First-principles data

ordered TiCoSi0.5Ge0.5 [Pm], Pm chemical order, 42% hetero-pairs; HSE12s (remark: doubtful: it includes the strain energy of another functional's geometry); energy relative to the Pmc21 ordering with 25% unlike pairs -0.666 meV per atom